1. Mn2Hg3Se2Te3 (C2/m, #12): r²SCAN mean Mn-site bond distance (CN = 6) 2.657 angstrom